Computed values

According to PBEsol ΔSCF on r2SCAN+rVV10 geometries, a surface Ge atom (bonded to 3 Ge, and to Ga of the adsorbate; 0.2 Å below the adsorbate-free surface's top heavy atom; one of 2 alike) beside reacted GaEt3 (split into C4H10Ga (on Ge) and C2H5 (on Ge)) on bare Ge(100), with buckled dimers (p(2×2)) (coverage 0.78 per nm²) (remark: its lab check passed, but had no case like this; a 3p hole stands in for the 3d one; other products may be lower) has a Ge 3d5/2 binding energy (referenced to the vacuum level of the adsorbate-free surface, calibrated to one measured line) of 33.30 eV and a Ge 3d5/2 CLS relative to the substrate component of -0.52 eV.